- AlB2P3 [Cc], (101) surface: r²SCAN surface energy 1.2 J/m2
- (0001) Nb₃Se₇ surface [P6₃/m]: vdW-DF-cx surface energy 0.3 J/m2
- SnTe5 [P2/m], (11-1) surface: r2SCAN+rVV10 surface energy 0.3 J/m2
- (230) Mg₂SnSiN₄ surface [Pc]: r2SCAN+rVV10 (remark: may be polar) surface energy 2.3 J/m2
- (10-10) MgZnSeS surface [P3m1]: r²SCAN surface energy 0.5 J/m2
- (010) ThCoGe₂ surface [Cmcm], spin-unpolarized: r²SCAN surface energy 1.4 J/m2
- (0001) MoTeSe surface [R3m]: r2SCAN+rVV10 surface energy 0.2 J/m2
- RuIrZn6 [P-3m1], (10-10) surface: r²SCAN surface energy 1.1 J/m2
- Zr16Cd5Ga5N8 [R3m], (0001) surface: r²SCAN surface energy 0.9 J/m2
- (110) HfFeSi₂ surface [Pbam]: r²SCAN surface energy 1.9 J/m2
- (001) Rb₇Ce₃EuGdS₁₂ surface [P2]: r2SCAN+rVV10 surface energy 0.6 J/m2
- InGaO3 [Pna21], (120) surface: r²SCAN surface energy 1.3 J/m2